Simulation summary

Within r2SCAN on r2SCAN+rVV10 geometries, a surface W atom (bonded to 10 W, and to Cl of the adsorbate; level with the adsorbate-free surface's top heavy atom; one of 7 alike) beside reacted WCl6 (split into Cl4W (on W) and 2 × Cl (on W)) on bare W(110) (coverage 0.88 per nm²) (remark: other products may be lower) is found to have a ground-state partial charge on W from Bader analysis of 0.18 e, a Bader charge of W with the core hole (hole charge included) of -0.38 e and a max–min spread in initial-state W 4f7/2 chemical shifts among like atoms of 0.16 eV.

Within r2SCAN, an extra W atom in amorphous GeSe (charge +5, mean over cells' lowest sites) (remark: a learned potential made the glass) is found to have an atoms-in-molecules (AIM) charge on W of 1.04 e and a N↑ − N↓ of 1 μ_B.

A W-for-Si substitution in TiSi₂ in Cmcm, no. 63 (most favorable crystallographically distinct site) was studied in r2SCAN, where its partial charge on tungsten from Bader analysis equals -0.23 e, its W site moment, m(W) equals 0 μ_B, its relaxation volume equals 6.9 Å^3, its minimum W-Si distance equals 2.56 angstrom and its minimum W-Ti distance equals 2.64 angstrom.

Within r2SCAN, the complex formed by a W-for-Hf substitution and a Sc-for-Hf substitution in monoclinic HfO₂ in P2₁/c, no. 14 (charge +1, atom: W with 7 O at 1.86 to 2.21 Å, part of the defect) is found to have a ground-state q_Bader(W) of 3.04 e.

Within r2SCAN on r2SCAN+rVV10 geometries, a W atom (bonded to 6 F, and to F of the surface) of intact adsorbed WF6 on F-covered AlN(0001) (3 F per 4 topmost Al) (coverage = 1.00/nm2) (remark: the slab has an unscreened polarization field; a bond of the surface opens; less sure, as electrons probably drifted into a level that the hole pulls down) is found to have a Bader charge of W with the core hole (hole charge included) of 3.18 e and an increase in the adsorbate's Bader electron population with the core hole (an overestimate of the charge transfer) of 0.65.

an extra W atom in amorphous Al3O3N (charge 0, mean over cells) was studied in r2SCAN (remark: a learned potential made the glass; charge or spin leaves the guest in some cells; an electronic state is unsure), where its q_Bader(W) at the migration saddle equals 0.25 e, its total magnetisation at the diffusion saddle point equals 1 μ_B, its NN distance of W (migration transition state, TS) equals 1.90 angstrom and its E_strain of the glass (transition state of migration) equals 6.85 eV.